{"compound": "GeIn2Te4", "system": "neutral germanium vacancy defect (Vac(Ge)) in a sheet, 28 atoms/cell", "method": "DFT (r2SCAN)", "z_max − z_min of the atomic positions [Å]": 10.33, "average outward displacement of the defect's nearest neighbors [Å]": -0.024, "max. displacement of host atoms [Å]": 0.313}